Q: What does r²SCAN give for a Ga atom (bonded to 4 O at 1.82 to 1.90 Å) in non-crystalline Ga-Zn oxide of metal composition Ga:Zn = 2:1 (pristine, quenched model 8) (remark: such values missed their lab check; a learned potential made the glass)?
A: The C_Q(⁷¹Ga) is 14.7 MHz and the quadrupolar asymmetry is 0.50.

Task: estimate the HSE06 on r2SCAN geometries result for a Ga atom (bonded to 4 O at 1.83 to 1.93 Å) in amorphous Ga2O3 (defect-free, quenched sample 6) (remark: such values missed their lab check; a learned potential made the glass).
Answer: C_Q(⁷¹Ga) 17.4 MHz

Q: What does LAK on r2SCAN geometries give for a Ga atom (bonded to 5 O; 3.78 Å from the defect) at an O vacancy holding two H (charge +2; as one H on metal and a hydroxyl; the missing O was bonded to 3 Ga; nearest metals Ga at 1.9 Å, Ga at 1.9 Å, Ga at 3.1 Å, Ga at 3.8 Å and Ga at 3.9 Å) in amorphous In-Ga oxide (In:Ga = 1:5) (remark: such values missed their lab check; a learned potential made the glass)?
A: The C_Q(⁷¹Ga) is 10.8 MHz.

Task: estimate the HSE06 on r2SCAN geometries result for a Ga atom (bonded to 4 O; 4.00 Å from the defect) at an O vacancy (charge +2; the missing O was bonded to 3 Ga; nearest metals Ga at 1.7 Å, Ga at 2.3 Å, Ga at 2.3 Å, Ga at 3.4 Å and Ga at 3.6 Å) in In-Ga-Zn oxide (amorphous, 1:4:1 metal atomic ratio) (remark: such values missed their lab check; a learned potential made the glass).
Answer: C_Q(⁷¹Ga) 13.2 MHz

Q: What does HSE06 on r2SCAN geometries give for a Ga atom (bonded to 4 O; 3.59 Å from the defect) at interstitial H (charge -1; as a hydroxyl; nearest metals Ga at 2.4 Å, In at 2.8 Å, Ga at 2.9 Å, Ga at 3.1 Å and Ga at 3.4 Å) in non-crystalline In-Ga oxide of metal composition In:Ga = 1:2 (remark: such values missed their lab check; a learned potential made the glass; metals trap two of the electrons, and in HSE06 such forms are almost never as stable as charge +1)?
A: The C_Q(⁷¹Ga) is 27.4 MHz.

Q: What does HSE06 on r2SCAN geometries give for a Ga atom (bonded to 5 O; 3.78 Å from the defect) at an O vacancy (charge 0; the missing O was bonded to 3 Ga; nearest metals Ga at 1.4 Å, Ga at 1.6 Å, Ga at 2.6 Å, Ga at 3.3 Å and Ga at 3.3 Å) in non-crystalline Ga-Zn oxide of metal composition Ga:Zn = 5:1 (remark: such values missed their lab check; a learned potential made the glass; includes a lasting rearrangement of the glass)?
A: The C_Q(⁷¹Ga) is -9.0 MHz.

Q: What does LAK on r2SCAN geometries give for a Ga atom (bonded to 4 O; 3.14 Å from the defect) at an O vacancy holding one H (charge -1; as H on metal; the missing O was bonded to 2 In, 1 Ga and 1 Zn; nearest metals Ga at 1.6 Å, In at 2.1 Å, In at 2.2 Å, Zn at 2.9 Å and Zn at 3.0 Å) in In-Ga-Zn oxide (amorphous, 3:2:1 metal atomic ratio) (remark: such values missed their lab check; a learned potential made the glass; it may ionize in a larger cell; metals trap two of the electrons, and in HSE06 such forms are almost never as stable as charge +1)?
A: The C_Q(⁷¹Ga) is 15.2 MHz.

Task: estimate the r²SCAN result for a Ga atom (bonded to 4 O at 1.82 to 1.88 Å) (the higher in coupling of 2 such) in amorphous In-Ga-Zn oxide (In:Ga:Zn = 2:3:1) (defect-free, quenched sample 8) (remark: such values missed their lab check; a learned potential made the glass).
Answer: C_Q(⁷¹Ga) 14.8 MHz and quadrupolar asymmetry 0.61

Task: estimate the HSE06 on r2SCAN geometries result for a Ga atom (bonded to 4 O at 1.83 to 1.86 Å) (the 2nd highest in coupling of 3 such) in non-crystalline Ga-Zn oxide of metal composition Ga:Zn = 1:2 (pristine, quenched model 4) (remark: such values missed their lab check; a learned potential made the glass).
Answer: C_Q(⁷¹Ga) 17.0 MHz

Q: What does LAK on r2SCAN geometries give for a Ga atom (bonded to 4 O; 3.17 Å from the defect) at an O vacancy holding one H (charge -1; as H on metal; the missing O was bonded to 2 Ga and 1 Zn; nearest metals Ga at 1.5 Å, Ga at 1.7 Å, Zn at 2.3 Å, Ga at 3.2 Å and Ga at 3.3 Å) in In-Ga-Zn oxide (amorphous, 1:3:2 metal atomic ratio) (remark: such values missed their lab check; a learned potential made the glass; metals trap two of the electrons, and in HSE06 such forms are almost never as stable as charge +1)?
A: The C_Q(⁷¹Ga) is 17.9 MHz.

Task: estimate the r²SCAN result for a Ga atom (bonded to 5 O; 2.37 Å from the defect) at interstitial H (charge +1; as a hydroxyl; nearest metals Ga at 2.4 Å, Ga at 2.5 Å, Zn at 2.6 Å, Zn at 2.7 Å and Ga at 2.9 Å) in In-Ga-Zn oxide (amorphous, 1:3:6 metal atomic ratio) (remark: such values missed their lab check; a learned potential made the glass).
Answer: C_Q(⁷¹Ga) -15.2 MHz and quadrupolar asymmetry 0.88

Q: What does r²SCAN give for a Ga atom (bonded to 5 O; 3.60 Å from the defect) at an O vacancy holding two H (charge +2; as one H on metal and a hydroxyl; the missing O was bonded to 2 In and 2 Ga; nearest metals Ga at 1.8 Å, Ga at 1.9 Å, In at 2.7 Å, In at 3.2 Å and Ga at 3.5 Å) in non-crystalline In-Ga oxide of metal composition In:Ga = 2:1 (remark: such values missed their lab check; a learned potential made the glass; includes a lasting rearrangement of the glass)?
A: The C_Q(⁷¹Ga) is -19.5 MHz and the quadrupolar asymmetry is 0.81.